[r2SCAN meta-GGA] beta-K2CO3 (C2/c): energy of formation = -1.9 eV/atom; vs measured: K2CO3 (P21/c): formation enthalpy -1181 kJ/mol (298 K)
[r2SCAN meta-GGA] FeRh3Ga2 (P-3m1): energy of formation = -0.6 eV/atom
[r2SCAN meta-GGA] CaCeCu2Ge2 (P-3m1): energy of formation = -0.6 eV/atom
[r2SCAN meta-GGA] Nb7Ru6B8 (P6/m): energy of formation = -0.7 eV/atom
[r2SCAN meta-GGA] LaRhPdAs2 (P4/nmm): energy of formation = -1.1 eV/atom
[r2SCAN meta-GGA] NbMoMn4 (F-43m): energy of formation = 0.1 eV/atom
[r2SCAN+rVV10] Ba2Ca3Sb4 (P2_1/c): energy of formation = -1.3 eV/atom
[r2SCAN meta-GGA] Co2VGe (Fm-3m): energy of formation = -0.2 eV/atom